Simulation summary

compound  symmetry  system  method  remark  total-energy difference E − E(ordered Pm) [meV/atom]
In2SSe  No. 12  -  r2SCAN+D3(BJ)  -  2.584
NbO5Ta  No. 1  P1-ordered, unlike-pair fraction 33%  DFT (PBE)  doubtful: the cells may differ in a second way, such as a distortion that only some of them made, so their differences needn't come from the stated change  -8.806